HSEsol predicts that CuPSe in Pmn21 has a calculated energy gap of 0.00 eV.